According to r²SCAN, C incorporated on the O sublattice (C_O) in bixbyite In2O3 (charge +4, C relaxed off the site, like an interstitial beside a vacancy) has a 5th shortest C···In contact distance among In atoms adjacent to C or to its initial position of 4.60 Å.